zinc-blende GaP in F-43m, N on P's site next to interstitial H, charge 0, spin 1/2, about C3v symmetry, nucleus: P with 4 Ga at 2.33 to 2.36 Å, 2.33 Å from the atom with the most spin, mean of 3 alike by PBEsol on HSE06 geometries (remark: the isotropic part lacks core polarization; in a test radical the isotropic part was over 25% off the all-electron value) -> isotropic ³¹P hyperfine coupling a 43.9 MHz, axial ³¹P hyperfine coupling b (A∥ = a + 2b) 12.2 MHz